Hf$_{2}$NiSi$_{2}$ (P4/mbm) was studied in PBEsol, where its formation energy equals -0.83 eV per atom. Within HSE06, MgCoO$_{3}$ (R$\bar{3}$) (remark: doubtful: it includes the strain energy of another functional's geometry) is found to have a formation energy of -1.68 eV per atom. B4CO4 (I-4) was studied in MACE-MPA-0 (machine-learned potential), where its formation energy equals -1.66 eV per atom. Within r2SCAN, SrRhPdP$_{2}$ (I$\bar{4}$m2) is found to have a formation energy of -0.90 eV per atom. Within LDA, SnGeIn4Te8 (P2/m) (remark: doubtful: it includes the strain energy of another functional's geometry) is found to have a formation energy of -0.24 eV per atom. Within PBEsol, Sc4CuTe (P21/m) is found to have a formation energy of -0.46 eV per atom. Within LDA, LaPdCuSn$_{2}$ (P2$_{1}$/m) (remark: doubtful: it includes the strain energy of another functional's geometry) is found to have a formation energy of -0.67 eV per atom. Within SG4, ZrTi$_{4}$Ir (C2/m) (remark: doubtful: it includes the strain energy of another functional's geometry) is found to have a formation energy of -0.35 eV per atom. Within LDA, TiMnRhCo (F$\bar{4}$3m) (remark: doubtful: it includes the strain energy of another functional's geometry) is found to have a formation energy of -0.28 eV per atom. La$_{6}$BiSbO$_{6}$ (Cm) was studied in TM (remark: doubtful: it includes the strain energy of another functional's geometry), where its formation energy equals -2.88 eV per atom. Within PBEsol, LiSrP (P6$_{3}$/mmc) is found to have a formation energy of -1.01 eV per atom. Nb3Ti5C8 (R3m) was studied in r2SCAN, where its formation energy equals -0.93 eV per atom. Within WC, Ca$_{2}$LaZn$_{3}$ (P4/mmm) (remark: doubtful: it includes the strain energy of another functional's geometry) is found to have a formation energy of -0.17 eV per atom. Ta$_{2}$Nb$_{2}$Pt$_{5}$ (Immm) was studied in vdW-DF3-opt1 (remark: doubtful: it includes the strain energy of another functional's geometry), where its formation energy equals -0.51 eV per atom. MnIrCl$_{6}$ (C2) was studied in LDA (remark: doubtful: it includes the strain energy of another functional's geometry), where its formation energy equals -0.88 eV per atom. Sc$_{4}$C$_{2}$SSe (P$\bar{6}$m2) was studied in r2SCAN, where its formation energy equals -1.52 eV per atom.